Computed values

Formula & Symmetry & Theory & Result \\
\hline
K$_{2}$Ag$_{3}$Br$_{8}$ & C2/m, monoclinic & r2SCAN+rVV10 & mean atomic volume 31.9 A^3/atom \\
LaPdZn$_{2}$Al & Imm2, orthorhombic & DFT (r2SCAN) & unscreened Drude plasma energy 5.13 eV; smallest principal value of unscreened ħω_p 4.17 eV; lowest bulk plasmon energy 12.50 eV; plasmonic FOM (−Re ε/Im ε) at 633 nm 0.58; solar absorptance α$_{s}$ (opaque) 32 %; VLT (10 nm film) 31 % \\